Calculated properties

Hf4NbN5 (space group I4/m) / r²SCAN, at 300 K with vibrations / volume at 300 K with vibrations by r2SCAN 11.55 Å³ per atom
HfTiN (space group Cmmm) / r²SCAN, at 300 K with vibrations / volume at 300 K with vibrations by r2SCAN 13.92 Å³ per atom
Sr2MnAs2 (space group Ibam) / r²SCAN+rVV10, at 300 K with vibrations / volume at 300 K with vibrations by r2SCAN 27.26 Å³ per atom
SrCu2GeSe4 (space group Ama2) / r²SCAN, at 300 K with vibrations / volume at 300 K with vibrations by r2SCAN 24.27 Å³ per atom